[PW91] orthorhombic SZO (space group Pnma), (100) face, d_slab = 11.6 Å: electron affinity = 2.01 eV
[PBE+D3(BJ)] Ga3Al2As3Sb2 (space group R3m), (11-20) surface, 4.1 Å film: electron affinity = 3.49 eV
[DFT-PBE] WS2, sheet: electron affinity = 3.89 eV
[PBE+D3(BJ)] BiSbSe3 (space group R3m), 2D sheet, 2-layer slab (remark: doubtful): electron affinity = 5.05 eV
[WC] AuKS (space group Cmcm), (100) face, d_slab = 6.3 Å: electron affinity = 2.48 eV
[DFT-PBEsol] indium monotelluride (InTe) (space group C2/m), (110) face, d_slab = 8.3 Å: electron affinity = 4.79 eV
[HSE06@PBE] ordered SnS0.5Se1.5 (space group Pc), 2D sheet, 2-layer slab (remark: doubtful): electron affinity = 4.95 eV
[SCAN] ordered GeS0.5Se0.5 (space group Pmc21), 2D sheet, 2-layer slab (remark: doubtful): electron affinity = 3.59 eV
[DFT-PBEsol] Ga2InPAs2 (space group I-4m2), (100) surface, 8.1 Å film: electron affinity = 4.09 eV
[DFT-PBE] rhombohedral lithium niobate (space group R3c), (11-20) face, d_slab = 10.4 Å: electron affinity = 3.53 eV; vs measured: LiNbO3 (R3c): electron affinity = 1.5 eV
[SCAN] SnO (space group Pmn21), sheet, 2 layers: electron affinity = 3.08 eV; vs measured: SnO (P4/nmm): electron affinity = 3.8 eV (printed film about 4 nm thick, UPS)
[HSEsol] ceria (cerium dioxide), (111) face, d_slab = 6.3 Å: electron affinity = 3.83 eV; vs measured: CeO2 (Fm-3m): electron affinity = 4 eV (from conduction band minimum versus vacuum)
[DFT (LDA)] GaInSeTe (space group P3m1), 2D sheet, layer count 1 (remark: doubtful): electron affinity = 3.82 eV
[DFT-r2SCAN] Ge2Sb2Se5, 2D sheet: electron affinity = 4.57 eV
[DFT-PBE] germanium selenide (GeSe), 2D sheet: electron affinity = 3.38 eV
[DFT-PBEsol] HfO2 (space group Pca21), (100) surface, 10.4 Å film: electron affinity = 3.01 eV; vs measured: HfO2 (phase not stated): electron affinity = 2.5 eV